Mg2Rh (space group Cmcm) | LDA (remark: doubtful: it includes the strain energy of another functional's geometry) | ΔH$_{f}$ -0.37 eV per atom
hexagonal titanium aluminum arsenide Ti$_{6}$AlAs$_{2}$ (space group P$\bar{6}$2m) | r2SCAN+D3(BJ)-ATM+SOC | ΔH$_{f}$ -0.73 eV per atom
orthorhombic cesium carbide CsC (space group Pnma) | PET-MAD-S 1.6+D3(BJ) (machine-learned potential) | ΔH$_{f}$ 0.13 eV per atom
monoclinic Y$_{2}$Au$_{2}$SiGe (space group Cm) | LDA (remark: doubtful: it includes the strain energy of another functional's geometry) | ΔH$_{f}$ -0.92 eV per atom
CuInGa3 (space group P21/m) | r²SCAN | ΔH$_{f}$ 0.02 eV per atom
Nb4Pt5 (space group I4/mmm) | r²SCAN | ΔH$_{f}$ -0.54 eV per atom
rhombohedral intermetallic Ir$_{2}$Ni$_{3}$ (space group R$\bar{3}$m) | PET-OMat-S (machine-learned potential) | ΔH$_{f}$ 0.05 eV per atom
VTeSe4 (space group C2/m), sheet, 1 layer | HSE06+D3(BJ) (remark: doubtful: it includes the strain energy of another functional's geometry) | ΔH$_{f}$ -0.23 eV per atom
monoclinic VSnS$_{2}$Se$_{2}$ (space group Pm) | rVV10 | ΔH$_{f}$ -0.54 eV per atom
La2Pt2SbP (space group P3m1) | PET-OMat-S (machine-learned potential) | ΔH$_{f}$ -1.24 eV per atom
Bi2Si3O9 (space group P63/m) | optPBE-vdW | ΔH$_{f}$ -2.43 eV per atom
rhombohedral palladium germanide Pd$_{3}$Ge$_{4}$ (space group R$\bar{3}$m) | r²SCAN | ΔH$_{f}$ -0.24 eV per atom